{"compound": "ZnS1−xTex (x = 0.5)/MgSe heterojunction, coherently strained to (001)-oriented Zn0.625Cd0.375Se", "method": "HSE06+SOC", "electron barrier from the first layer into the second [eV]": 0.093, "hole barrier from the first layer into the second [eV]": 1.321, "calculated first layer's gap [eV]": 2.123, "calculated second layer's gap [eV]": 3.537}
{"compound": "Si1−xSnx (x = 0.09375)/Ge heterojunction, coherently strained to (001)-oriented Si", "method": "HSE06+SOC", "electron barrier from the first layer into the second [eV]": 0.429, "calculated first layer's gap [eV]": 0.693, "calculated second layer's gap [eV]": 0.455}
{"compound": "In0.375Ga0.625As0.375P0.625/GaAs0.8125P0.0625Sb0.125 heterojunction, coherently strained to (110)-oriented GaAs", "method": "HSE06+SOC", "electron barrier from the first layer into the second [eV]": -0.034, "hole barrier from the first layer into the second [eV]": -0.417, "calculated first layer's gap [eV]": 1.579, "calculated second layer's gap [eV]": 1.129}
{"compound": "In0.625Ga0.375As0.875Sb0.125/Al0.1875Ga0.8125As0.625Sb0.375 heterojunction, coherently strained to (001)-oriented InP", "method": "HSE06+SOC", "electron barrier from the first layer into the second [eV]": 0.584, "hole barrier from the first layer into the second [eV]": -0.038, "calculated first layer's gap [eV]": 0.347, "calculated second layer's gap [eV]": 0.893}
{"compound": "GaAs1−xSbx (x = 0.625)/InP heterojunction, coherently strained to (001)-oriented In0.5625Al0.4375As", "method": "HSE06+SOC", "electron barrier from the first layer into the second [eV]": -0.186, "hole barrier from the first layer into the second [eV]": 0.904, "calculated first layer's gap [eV]": 0.636, "calculated second layer's gap [eV]": 1.355}
{"compound": "GaAs1−xPx (x = 0.0625)/InxAl1−xP (x = 0.5) heterojunction, coherently strained to (001)-oriented GaAs", "method": "HSE06+SOC", "electron barrier from the first layer into the second [eV]": 0.109, "hole barrier from the first layer into the second [eV]": 0.737, "calculated first layer's gap [eV]": 1.354, "calculated second layer's gap [eV]": 2.199}
{"compound": "AlAs/GaAs1−xPx (x = 0.1875) heterojunction, coherently strained to (001)-oriented GaP0.625Sb0.375", "method": "HSE06+SOC", "electron barrier from the first layer into the second [eV]": -0.050, "hole barrier from the first layer into the second [eV]": -0.548, "calculated first layer's gap [eV]": 1.959, "calculated second layer's gap [eV]": 1.361}
{"compound": "GaAs0.375P0.1875Sb0.4375/Zn0.4375Cd0.1875Mg0.375Se heterojunction, coherently strained to (110)-oriented InP", "method": "HSE06+SOC", "remark": "this method failed a lab check: barrier for electrons", "electron barrier from the first layer into the second [eV]": 0.018}
{"compound": "Cd0.3125Mg0.6875Se/Hg0.1875Cd0.8125S0.625Se0.375 on InP(001)", "method": "HSE06+SOC", "electron barrier from the first layer into the second [eV]": -0.988, "hole barrier from the first layer into the second [eV]": -0.323, "calculated first layer's gap [eV]": 2.694, "calculated second layer's gap [eV]": 1.383}
{"compound": "KTaO3/BaxCa1−xSnO3 (x = 0.5) heterojunction, coherently strained to (001)-oriented SrZr0.5Sn0.5O3", "method": "a dielectric-dependent hybrid+SOC", "remark": "this method failed a lab check: barrier for electrons", "electron barrier from the first layer into the second [eV]": -0.255}
{"compound": "β-Al0.75Ga1.25O3/β-AlIn0.25Ga0.75O3 on β-Ga2O3(−201)", "method": "a dielectric-dependent hybrid+SOC", "electron barrier from the first layer into the second [eV]": 0.074, "calculated first layer's gap [eV]": 5.731, "calculated second layer's gap [eV]": 5.746}
{"compound": "ZnxCd1−xTe (x = 0.0625)/MgSe1−xTex (x = 0.875) heterojunction, coherently strained to (001)-oriented MgS0.0625Te0.9375", "method": "HSE06+SOC", "electron barrier from the first layer into the second [eV]": 0.824, "hole barrier from the first layer into the second [eV]": 0.763, "calculated first layer's gap [eV]": 1.274, "calculated second layer's gap [eV]": 2.860}
{"compound": "AgNbO3/KNbO3 heterojunction, coherently strained to (001)-oriented KNbO3", "method": "a dielectric-dependent hybrid+SOC", "remark": "this method failed a lab check: barrier for electrons", "electron barrier from the first layer into the second [eV]": -0.014}
{"compound": "AlxGa1−xAs (x = 0.6875)/InxAl1−xP (x = 0.375) heterojunction, coherently strained to (001)-oriented GaAs", "method": "HSE06+SOC", "electron barrier from the first layer into the second [eV]": -0.249, "hole barrier from the first layer into the second [eV]": 0.436, "calculated first layer's gap [eV]": 1.954, "calculated second layer's gap [eV]": 2.141}
{"compound": "Mg0.375Cd0.125Zn0.5O/ZnO heterojunction, coherently strained to (10−10)-oriented ZnO", "method": "HSE06+SOC", "electron barrier from the first layer into the second [eV]": -0.172, "calculated first layer's gap [eV]": 3.009, "calculated second layer's gap [eV]": 2.471}
{"compound": "In0.375Al0.0625Ga0.5625P/GaAs heterojunction, coherently strained to (001)-oriented GaAs", "method": "HSE06+SOC", "electron barrier from the first layer into the second [eV]": -0.290, "hole barrier from the first layer into the second [eV]": -0.455, "calculated first layer's gap [eV]": 2.049, "calculated second layer's gap [eV]": 1.304}
{"compound": "InAs0.875Sb0.125/In0.6875Al0.3125As on GaSb(001)", "method": "HSE06+SOC", "electron barrier from the first layer into the second [eV]": 0.377, "hole barrier from the first layer into the second [eV]": 0.192, "calculated first layer's gap [eV]": 0.135, "calculated second layer's gap [eV]": 0.704}
{"compound": "AlSb/InP1−xSbx (x = 0.4375) heterojunction, coherently strained to (110)-oriented AlSb", "method": "HSE06+SOC", "electron barrier from the first layer into the second [eV]": -1.039, "hole barrier from the first layer into the second [eV]": -0.010, "calculated first layer's gap [eV]": 1.543, "calculated second layer's gap [eV]": 0.495}
{"compound": "GaSb/In0.125Ga0.875As0.125Sb0.875 heterojunction, coherently strained to (001)-oriented GaSb", "method": "HSE06+SOC", "electron barrier from the first layer into the second [eV]": -0.209, "hole barrier from the first layer into the second [eV]": 0.024, "calculated first layer's gap [eV]": 0.589, "calculated second layer's gap [eV]": 0.404}
{"compound": "In0.25Ga0.75As0.8125Sb0.1875/GaAs1−xSbx (x = 0.5625) heterojunction, coherently strained to (001)-oriented InP", "method": "HSE06+SOC", "electron barrier from the first layer into the second [eV]": 0.378, "hole barrier from the first layer into the second [eV]": -0.244, "calculated first layer's gap [eV]": 0.558, "calculated second layer's gap [eV]": 0.693}
{"compound": "GaAs0.125Sb0.875/In0.125Ga0.875Sb on GaSb(001)", "method": "HSE06+SOC", "electron barrier from the first layer into the second [eV]": 0.076, "hole barrier from the first layer into the second [eV]": -0.061, "calculated first layer's gap [eV]": 0.438, "calculated second layer's gap [eV]": 0.453}
{"compound": "In0.6875Al0.25Ga0.0625P/InAs0.125P0.875 on InP(001)", "method": "HSE06+SOC", "electron barrier from the first layer into the second [eV]": -0.379, "hole barrier from the first layer into the second [eV]": -0.126, "calculated first layer's gap [eV]": 1.739, "calculated second layer's gap [eV]": 1.234}
{"compound": "Al0.75Ga0.25As0.5P0.5/Al0.625Ga0.375As0.4375P0.5625 heterojunction, coherently strained to (001)-oriented AlAs", "method": "HSE06+SOC", "electron barrier from the first layer into the second [eV]": 0.027, "hole barrier from the first layer into the second [eV]": -0.056, "calculated first layer's gap [eV]": 1.872, "calculated second layer's gap [eV]": 1.842}
{"compound": "AlxGa1−xAs (x = 0.75)/In0.625Al0.375As0.125P0.875 heterojunction, coherently strained to (001)-oriented GaAs", "method": "HSE06+SOC", "electron barrier from the first layer into the second [eV]": -0.019, "hole barrier from the first layer into the second [eV]": 0.134, "calculated first layer's gap [eV]": 1.961, "calculated second layer's gap [eV]": 2.076}